| Compound | Symmetry | Case | Functional | Theoretical VBM–CBM gap [eV] | observed |
|---|---|---|---|---|---|
| FeAlSn | I4mm, no. 107 | - | PBEsol+SOC | 0.0 | - |
| TiWN$_2$ | P3m1, no. 156 | uniaxial strain ∥ [1$\bar{1}$00]: +0.8% | LAK | 0.0 | - |
| MnCd$_2$Bi$_3$S$_6$ | C2/m, no. 12 | at the lattice parameters of MnCo$_2$Bi$_3$S$_6$ | HSE06 | 0.0 | - |
| Rh$_5$TlAl$_4$ | P4/mmm, no. 123 | - | GGA-PBEsol | 0.0 | - |
| Li$_2$HfF$_6$ | P$\bar{3}$1m, no. 162 | - | HSE06 | 9.9 | - |
| RaCrS$_2$ | P4/nmm, no. 129 | in the ferromagnetic phase | v2-sregTM | 0.0 | - |
| rutile SnO$_2$ | P4$_2$/mnm, no. 136 | (100) biaxial strain, ε = +1.5% | B3LYP | 3.0 | SnO2 (P42/mnm): band gap = 3.7 eV (n-type) |
| rutile-type PdF$_2$ | P4$_2$/mnm, no. 136 | rutile-type starting structure | SCAN+rVV10 | 0.0 | - |
| CrPt4Ni3 | I4/mmm | -3.6% uniaxial strain along [001], other dimensions held | HISS | 0.0 | - |
| Ca$_2$CdTe$_3$ | Immm, no. 71 | - | HSE06 | 1.7 | - |
| Mg$_2$SiS$_4$ | P$\bar{3}$m1, no. 164 | uniaxial strain ∥ [11$\bar{2}$0]: -1% | r2SCAN+D3(BJ) | 2.8 | - |
| hexagonal WO$_3$ | P6/mmm, no. 191 | (11$\bar{2}$0) biaxial strain, ε = +1% | r²SCAN | 0.9 | WO3 (hexagonal, P6/mmm): optical gap = 3.17 eV (nanostructure, hydrothermal nanosheet film grown with 20% ethanol, UV-Vis Tauc plot) |